According to r²SCAN+rVV10, the (100) facet of TlSe-type TlInS2 (15.5 Å thick film) has an IP of 6.0 eV.